DFT results

rev-vdW-DF2 predicts that the reaction cyclo[CH(SiCl3)CHCHCHCH]* → (Cp)* + SiCl3* on Si-terminated HfSi(210) (axes b < c < a) has a Si-C bond length in the transition state (breaking bond) of 2.24 Å, a magnitude of the imaginary vibrational wavenumber at the saddle point, slab kept rigid of 163 cm⁻¹, a total net Bader charge of the adsorbed species in the TS geometry of -1.02 e and a ZPE correction to the forward barrier of -0.02 eV.